Calculated properties

Crystal  System  Functional  Remark  ΔV_rel (q = -1, EF = EV) [Å3]  Relaxation volume in charge state -1 with the Fermi level at the conduction band minimum [Å3]
periclase (MgO)  complex formed by a lithium dopant on a magnesium site and a lithium dopant on a magnesium site, lowest formation energy configuration for each q  DD-r2SCAN  not checked against measurements  1.0  -9.3